{"compound": "amorphous GaZnO_x (Ga/Zn = 2/1)", "system": "O atom (neighbours Ga at 1.88 Å (which has 4 O), Ga at 1.93 Å (5 O), Zn at 1.94 Å (4 O)), defect-free, quenched sample 6, 1 eV broadening, energy scale calibrated to ZnO's measured peak", "method": "r2SCAN with half a core hole", "remark": "such values missed their lab check; a learned potential made the glass", "O K-edge absorption threshold (taken at a cross-section of 0.25 Mb) [eV]": 532.49, "center of mass of the O K-edge XAS spectrum between 528 and 548 eV [eV]": 539.03, "O K-edge NEXAFS peak position (1st of 2) [eV]": 534.8, "absorption peak position E_peak at the O K edge (peak 2 of 2) [eV]": 540.1}
{"compound": "a-InGaZnO (In:Ga:Zn = 10:1:1)", "system": "O atom (of a hydroxyl; neighbours In at 2.25 Å (which has 6 O), In at 2.27 Å (6 O), In at 2.28 Å (6 O); H at 0.983 Å; 0.98 Å from the defect) at interstitial H (charge +1; as a hydroxyl; nearest metals In at 2.8 Å, In at 2.9 Å, In at 2.9 Å, In at 3.0 Å and In at 3.0 Å), 1 eV broadening, energy scale calibrated to ZnO's measured peak", "method": "LAK with a full core hole on r2SCAN geometries", "remark": "such values missed their lab check; a learned potential made the glass; includes a lasting rearrangement of the glass", "O K-edge absorption threshold (taken at a cross-section of 0.25 Mb) [eV]": 533.46, "center of mass of the O K-edge XAS spectrum between 528 and 548 eV [eV]": 539.43, "O K-edge NEXAFS peak position (1st of 4) [eV]": 534.9, "absorption peak position E_peak at the O K edge (peak 2 of 4) [eV]": 537.1, "oxygen K-edge NEXAFS peak position (3rd peak out of 4) [eV]": 539.7, "O K-edge XANES peak energy (peak 4 of 4) [eV]": 543.6}
{"compound": "amorphous InGaO_x (In/Ga = 2/1)", "system": "O atom (neighbours Ga at 2.08 Å (which has 5 O), In at 2.14 Å (6 O), In at 2.19 Å (6 O), In at 2.22 Å (6 O)), defect-free, quenched sample 6, 1 eV broadening, energy scale calibrated to ZnO's measured peak", "method": "LAK with a full core hole on r2SCAN geometries", "remark": "such values missed their lab check; a learned potential made the glass", "O K-edge absorption threshold (taken at a cross-section of 0.25 Mb) [eV]": 531.83, "center of mass of the O K-edge XAS spectrum between 528 and 548 eV [eV]": 538.32, "O K-edge NEXAFS peak position (1st of 2) [eV]": 533.6, "absorption peak position E_peak at the O K edge (peak 2 of 2) [eV]": 538.4}
{"compound": "amorphous InZnO_x (In/Zn = 5/1)", "system": "O atom (of those within 4 Å) whose 1s level changes most at an O vacancy (charge 0)", "method": "LAK with a full core hole on r2SCAN geometries", "remark": "such values missed their lab check; a learned potential made the glass; most sites may ionize in a larger cell; some sites aren't minima in HSE06; some sites include a lasting rearrangement of the glass", "site-averaged oxygen K-edge X-ray absorption onset for the 8 atoms bound to 3 indium and 1 zinc (taken at 0.25 Mb after 1 eV broadening and calibration to the experimental peak of ZnO) [eV]": 531.38, "O K-edge XAS onset energy averaged over the 4 sites coordinated by 4 In (at a cross section of 0.25 Mb, broadened by 1 eV, aligned to the experimental ZnO peak) [eV]": 531.24, "21-site mean of the normalised first moment M1/M0 of the O K-edge XAS (528–548 eV integration window, 1 eV broadening, calibrated against the measured ZnO peak) [eV]": 538.25, "centroid energy Ec of the O K-edge X-ray absorption spectrum (integration window 528–548 eV, 1 eV broadening, measured ZnO peak as energy calibrant, smallest value for 21 sites) [eV]": 537.69, "spectral centre of mass of the O K-edge absorption (528 to 548 eV, 1 eV smearing, calibrated using the measured peak of ZnO, maximum among 21 sites) [eV]": 538.63, "1σ spread of the O K-edge absorption centroid over 21 sites [eV]": 0.26}